First-principles data

| Crystal | System | Theory | Remark | Atoms-in-molecules (AIM) charge on N in the ground state [e] | net Bader charge of the core-ionized nitrogen atom, core-hole charge included [e] |
|---|---|---|---|---|---|
| clean β-Si3N4(0001) surface | surface N atom (bonded to 3 Si; 1.7 Å below the surface's top heavy atom; N-Si 1.73 Å; one of 3 alike) | r2SCAN on r2SCAN+rVV10 geometries | the surface is metastable, as it has a lower form | -2.29 | -1.71 |